Simulation summary

[PBE+D3+SOC] InGaPSb (space group Pmm2): atomic volume = 27.9 Å3/atom
[GW (G₀W₀@PBE)] 1T-tin disulfide: calculated lowest direct bandgap = 2.500 eV [experiment: smallest direct gap 2.88 eV (CdI2 type (C6), direct transition, optical absorption)]
[r²SCAN+D4] indium gallium sulfide InGaS2 (space group P-6m2): electron effective mass m* = 0.19 m_0
[PBE+D3(BJ)] In4SeS3 (space group P3m1): directional harmonic mean hole mass ⟨1/mh*⟩⁻¹ = 0.225 m_0